Calculated properties

According to r²SCAN+rVV10, Cs2PdPo2 in Immm, no. 71 has an effective electron mass in the a direction of 0.40 m₀, an electron mass parallel to the b-axis of 0.40 m₀ and an electron effective mass along [001] of 3.5 m₀.
According to r²SCAN+rVV10, HoInSnCl6 in P312, no. 149 has an in-plane electron effective mass m*_ab of 1.6 m₀ and an electron effective mass along [001] of 1.4 m₀.
According to r²SCAN+rVV10, YPSe3S in P-1, no. 2 has an electron effective mass m_e* at 26° to [11−1] of 0.58 m₀, an electron effective mass m_e* at 27° to [1−1−1] of 0.84 m₀ and an electron effective mass m_e* at 24° to [101] of 2.1 m₀.
At the r²SCAN+rVV10 level, C4H4Br2CuN8O6 in P21/c shows an electron effective mass m_e* at 14° to [10−1] of 28 m₀ and an electron effective mass m_e* at 13° to [101] of 43 m₀.
At the r²SCAN+rVV10 level, tin(II) sulfide in P212121, no. 19 shows an electron mass parallel to the b-axis of 0.33 m₀, an electron effective mass along [001] of 0.42 m₀ and an effective electron mass in the a direction of 0.67 m₀. In the lab, SnS (Pnma) shows an electron mass of 0.45 m_e (density-of-states, approximate).
According to r²SCAN+rVV10, MgInAlTe4 in I-4, no. 82 has an in-plane electron effective mass m*_ab of 0.44 m₀ and an electron effective mass along [001] of 0.54 m₀.
At the r²SCAN+rVV10 level, Rb2BaThSe4 in P2/m shows an electron mass parallel to the b-axis of 0.50 m₀, a m_e* along [101] of 0.67 m₀ and an electron effective mass m_e* at 2° to [10−1] of 2.5 m₀.
According to r²SCAN+rVV10, C10H22N2O in C2/c, no. 15 has an electron mass parallel to the b-axis of 0.66 m₀, an electron effective mass at 14° from the normal to the ab plane of 0.70 m₀ and an electron m* at 14° relative to the a axis of 0.96 m₀.
At the r2SCAN meta-GGA level, Pb2CoPuO8 in P2/m, no. 10 shows an electron effective mass m_e* at 3° to [10−1] of 0.57 m₀, an electron mass parallel to the b-axis of 0.98 m₀ and an electron effective mass m_e* at 2° to [101] of 1.8 m₀.
According to r2SCAN meta-GGA, CaBe2As2 in P-3m1, no. 164 has an in-plane electron effective mass m*_ab of 0.29 m₀ and an electron effective mass along [001] of 6.1 m₀.
According to r²SCAN+rVV10, C14H12CoN4O5 in C2/m, no. 12 has an electron effective mass along [001] of 4.0 m₀ and an electron mass parallel to the b-axis of 6.6 m₀.
At the r²SCAN+rVV10 level, CaYCuTe3 in P21/m, no. 11 shows an electron mass parallel to the b-axis of 0.25 m₀, an effective electron mass in the a direction of 0.28 m₀ and an out-of-plane (⊥ ab) electron effective mass m* of 22 m₀.
According to r²SCAN+rVV10, Cs4Y3ScSe8 in R-3m, no. 166 has an in-plane electron effective mass m*_ab of 0.57 m₀ and an electron effective mass along [001] of 0.71 m₀.
At the r²SCAN+rVV10 level, Cs4HI2Br in P2/m, no. 10 shows an electron mass parallel to the b-axis of 0.56 m₀, an electron effective mass m_e* at 3° to [101] of 0.59 m₀ and an electron effective mass m_e* at 3° to [10−1] of 1.3 m₀.
At the r²SCAN+rVV10 level, BSCl in Pnma shows an electron mass parallel to the b-axis of 0.15 m₀, an electron effective mass along [001] of 1.6 m₀ and an effective electron mass in the a direction of 24 m₀.
At the r2SCAN meta-GGA level, Na5Ho4Si4O16F in I-4, no. 82 shows an in-plane electron effective mass m*_ab of 0.50 m₀ and an electron effective mass along [001] of 0.53 m₀.